First-principles data

[LDA] Pb3S2Se (I4/mmm, #139): Hill-averaged shear modulus GH = 35.67 GPa, VRH-averaged elastic modulus E = 89.97 GPa, elastic stiffness c11 = 108.6 GPa, elastic stiffness c12 = 65.25 GPa, elastic stiffness c13 = 14.28 GPa, elastic stiffness c33 = 159.8 GPa
[SevenNet-0 (machine-learned potential)] Sn6NiCo2 (P-3m1, #164): Hill-averaged shear modulus GH = 21.57 GPa, VRH-averaged elastic modulus E = 59.96 GPa, elastic stiffness c11 = 118.6 GPa, elastic stiffness c12 = 75.29 GPa, elastic stiffness c13 = 78.49 GPa, elastic stiffness c33 = 113.5 GPa
[PET-OMAD-S (machine-learned potential)] Sn2Au (Fm-3m, #225), keeping the IrSn2 lattice: Hill-averaged shear modulus GH = 13.51 GPa, VRH-averaged elastic modulus E = 39.34 GPa, elastic stiffness c11 = 184.8 GPa, elastic stiffness c12 = 132.8 GPa, elastic stiffness c44 = 8.43 GPa; vs experiment: unstrained Sn2Au (Pbca): Young's modulus 103 GPa (interfacial layer, nanoindentation)
[SevenNet-l3i5 (machine-learned potential)] Cu4BiAs3S4 (Pm): Hill-averaged shear modulus GH = 16.57 GPa, VRH-averaged elastic modulus E = 45.22 GPa
[PET-MAD-S 1.6 (machine-learned potential)] Re2VTa (P2/m, #10): Hill-averaged shear modulus GH = 72.85 GPa, VRH-averaged elastic modulus E = 194.9 GPa, ν_VRH = 0.338, isotropic aggregate VP = 4.228 km s⁻¹, transverse elastic wave velocity in the polycrystal = 2.092 km s⁻¹, Debye temperature from elastic constants = 283.0 K
[SevenNet-0+D3(BJ) (machine-learned potential)] PtSnHfSe6 (P3m1, #156): Hill-averaged shear modulus GH = 13.57 GPa, VRH-averaged elastic modulus E = 35.99 GPa, elastic stiffness c11 = 88.07 GPa, elastic stiffness c12 = 36.13 GPa, elastic stiffness c13 = 19.23 GPa, elastic stiffness c33 = 32.22 GPa
[MACE-MPA-0+D3(BJ) (machine-learned potential)] SnSSe (P3m1, #156), keeping the GeSSe lattice: Hill-averaged shear modulus GH = 25.77 GPa, VRH-averaged elastic modulus E = 68.22 GPa, elastic stiffness c11 = 176.2 GPa, elastic stiffness c12 = 88.20 GPa, elastic stiffness c13 = 20.48 GPa, elastic stiffness c33 = 67.64 GPa
[Stillinger-Weber (force field)] Hg2CdS3 (C222, #21): Hill-averaged shear modulus GH = 29.46 GPa, VRH-averaged elastic modulus E = 76.92 GPa
[GFN1-xTB (tight binding)] Ga3As2P (P3m1, #156), keeping the In3As2P lattice: Hill-averaged shear modulus GH = 24.05 GPa, VRH-averaged elastic modulus E = 55.57 GPa, elastic stiffness c11 = 60.15 GPa, elastic stiffness c12 = 11.62 GPa, elastic stiffness c13 = 8.76 GPa, elastic stiffness c33 = 63.20 GPa
[MACE-MPA-0 (machine-learned potential)] ZrCaB4C4 (P4/m, #83): Hill-averaged shear modulus GH = 105.1 GPa, VRH-averaged elastic modulus E = 269.5 GPa, elastic stiffness c11 = 557.2 GPa, elastic stiffness c12 = 288.8 GPa, elastic stiffness c13 = 38.82 GPa, elastic stiffness c33 = 257.7 GPa
[PBE+D3(BJ)] Ga3Sb2As (Imm2, #44) (remark: doubtful): Hill-averaged shear modulus GH = 33.48 GPa, VRH-averaged elastic modulus E = 83.49 GPa, ν_VRH = 0.247, Vickers hardness (empirical model) = 5.056 GPa, isotropic aggregate VP = 4.294 km s⁻¹, transverse elastic wave velocity in the polycrystal = 2.490 km s⁻¹
[PBEsol] ruthenium diphosphide (Pnnm, #58), keeping the FeP2 lattice: Hill-averaged shear modulus GH = 180.3 GPa, VRH-averaged elastic modulus E = 468.6 GPa, ν_VRH = 0.299, isotropic aggregate VP = 9.258 km s⁻¹, transverse elastic wave velocity in the polycrystal = 4.955 km s⁻¹, Debye temperature from elastic constants = 714.1 K